DFT results

orthorhombic Al2GaPd5 (Pbam, orthorhombic); r2SCAN; unsigned quadrupole coupling constant (QCC) of Al: 4.13 MHz; position of the highest-frequency peak in the aluminum NQR spectrum: 1.24 MHz
rhombohedral Zr2HfMg (R3m, rhombohedral); r2SCAN; unsigned quadrupole coupling constant (QCC) of Hf: 844 MHz; position of the highest-frequency peak in the hafnium NQR spectrum: 181 MHz
CsCu2MoBr8 (C2/m); r2SCAN+U+rVV10; unsigned quadrupole coupling constant (QCC) of Cu: 57.2 MHz; position of the highest-frequency peak in the copper NQR spectrum: 30.9 MHz; Mo-site Vzz: 1.06 ×10²¹ V/m²; molybdenum electric field gradient (EFG) asymmetry parameter: 0.12; unsigned quadrupole coupling constant (QCC) of Mo: 0.562 MHz; position of the highest-frequency peak in the molybdenum NQR spectrum: 0.168 MHz
tetragonal PdIrBaGe2 (I-4m2, tetragonal); r2SCAN; unsigned quadrupole coupling constant (QCC) of Pd: 68.4 MHz; position of the highest-frequency peak in the palladium NQR spectrum: 20.5 MHz; Ge-site Vzz: 3.55 ×10²¹ V/m²; germanium electric field gradient (EFG) asymmetry parameter: 0.75; unsigned quadrupole coupling constant (QCC) of Ge: 16.8 MHz; position of the highest-frequency peak in the germanium NQR spectrum: 2.68 MHz